Crystal, Symmetry, System, Method, D(E) averaged from about 0.4 eV below to about 0.4 eV above EF [states/eV per atom]
monoclinic CaPt3B, #6, "B_Pt[0] (12-fold site), 30-atom supercell", DFT-HSE06, 0.235
α-TiAu, -, "Zn_Ti, 1/16 substitution", DFT-r2SCAN, 0.616